{"formula": "HfNi4S4", "sg": "I-42m", "case": "+1% biaxial strain in the (110) plane", "xc": "r2SCAN", "volume [Å³ per atom]": 16.6}
{"formula": "Sn3Ge7Si2", "sg": "Cm", "case": "+2% biaxial strain in the (010) plane, other dimensions held", "xc": "LDA", "theoretical band gap [eV]": 0.00}
{"formula": "NaNbO6W", "sg": "P-421m", "case": "-0.5% equibiaxial strain in (001)", "xc": "GW (G0W0@HSE06)", "theoretical band gap [eV]": 4.34}
{"formula": "CuV2Si2", "sg": "P4/mbm", "xc": "PBEsol", "density of states within about 0.2 eV of the Fermi level [states/eV per atom]": 1.073}
{"formula": "CuSe2Sr", "sg": "Cmcm", "xc": "PBEsol+DMFT", "largest lasting moment of a d shell in the paramagnet [μB]": 0.011, "largest instantaneous moment of a d shell [μB]": 0.424, "mass enhancement of the quasiparticles": 1.005}
{"formula": "C4Si2TiW", "sg": "P3m1", "case": "P3m1 ordering, 40% unlike pairs", "xc": "LDA", "remark": "doubtful: it includes the strain energy of another functional's geometry", "energy relative to the P3m1 order with 20% unlike pairs [meV/atom]": 59.40}
{"formula": "GeS2", "sg": "P21/c", "case": "on the lattice of SiS2", "xc": "GW (G0W0@r2SCAN)", "theoretical band gap [eV]": 3.78, "measured": "unstrained GeS2 (amorphous): optical gap 3.07 eV (298 K, Tauc gap)"}
{"formula": "Cr8Os", "sg": "I4/mmm", "xc": "r2SCAN", "theoretical band gap [eV]": 0.00}
{"formula": "Nb2Se", "sg": "P4/nmm", "case": "+2% biaxial (001) strain at constant perpendicular cell length", "xc": "GFN1-xTB (tight binding)", "remark": "doubtful: it relaxed to a cell whose proportions differ from the given one's by over 8%", "density of states within about 0.2 eV of the Fermi level [states/eV per atom]": 1.437, "energy relative to the unstrained cell [meV/atom]": 8.014, "mean in-plane stress, positive in tension [GPa]": 3.211}
{"formula": "Ag3NO3Se", "sg": "R3c", "case": "uniaxial ε_[1-100] = +1.5%, ε⊥ = 0", "xc": "PET-MAD-S 1.6 (machine-learned potential)", "energy relative to the unstrained cell [meV/atom]": 0.893, "uniaxial stress, positive in tension [GPa]": 1.221}
{"formula": "BaBi2Zn2", "sg": "P-3m1", "xc": "BEEF-vdW", "density of states within about 0.2 eV of the Fermi level [states/eV per atom]": 0.122, "elastic constant C11 [GPa]": 54.73, "elastic constant C12 [GPa]": 17.79, "elastic constant C13 [GPa]": 19.60, "elastic constant C33 [GPa]": 49.96, "elastic constant C44 [GPa]": -4.21}
{"formula": "Sr2Te3", "sg": "P-1", "xc": "PBEsol", "lowest optical phonon at the zone centre (negative if imaginary) [cm⁻¹]": 49.28}
{"formula": "HfAgCuAl", "sg": "F-43m", "xc": "HSE06", "formation energy [eV per atom]": -0.18}
{"formula": "MoS3Sr", "sg": "Pm-3m", "case": "P = 4.5 GPa", "xc": "r2SCAN", "lattice constant a [Å]": 4.685, "density [g/cm³]": 4.518, "mean distance to the nearest neighbour [Å]": 2.537, "shortest distance from Mo to its first shell of neighbours [Å]": 2.342, "longest distance from Mo to its first shell of neighbours [Å]": 2.342, "change in volume [%]": -4.209}
{"formula": "Nb2Re2S7Te", "sg": "Pm", "case": "+1.5% uniaxial strain along [010]", "xc": "optB86b-vdW", "electron effective mass [electron masses]": 2.47}
{"formula": "Ti3Pt2NiSi3", "sg": "P3m1", "xc": "SCAN", "formation energy [eV per atom]": -1.08}